Compound  System  Functional  Remark  Hirshfeld moment of Sr [μB]  Net spin moment [μB]
one Sr atom on free-standing monolayer 1T-ZrS2 with one S vacancy in the upper face  where it lands from above  r²SCAN+rVV10  the spin state depends on the k-mesh  0.01  2
one strontium atom on an unsupported 1T-phase PtSe2 monolayer with one selenium vacancy on the upper side  at the top of the penetration barrier  r²SCAN+rVV10  the spin state depends on the k-mesh  0.03  2
one Sr atom on a free-standing trigonal-prismatic (1H) NbS2 monolayer missing one S atom from its upper face  landing site when arriving from above  rev-vdW-DF2  -  0.00  0.0